Calculated properties

According to r²SCAN on HSE06 geometries, nitrogen on the oxygen site adjacent to nitrogen on the oxygen site in bixbyite indium sesquioxide (charge +2, spin 1, about C2 symmetry, nucleus: In with 6 O at 2.12 to 2.23 Å, 4.83 Å from the atom with the most spin, mean of 2 alike) (remark: the sign means little, as η is near 1) has an e²Qq/h of ¹¹⁵In of -100 MHz. According to r²SCAN on HSE06 geometries, rhenium on the gallium site in indium gallium zinc oxide (InGaZnO₄) [P2/m] (Ga and Zn ordered in rows, charge +2, spin 1, about Cs symmetry, nucleus: In with 6 O at 2.15 to 2.31 Å, 3.69 Å from the atom with the most spin) has an e²Qq/h of ¹¹⁵In of 208 MHz and a site spin magnetisation (Voronoi-cell integration) of 0.006 electrons.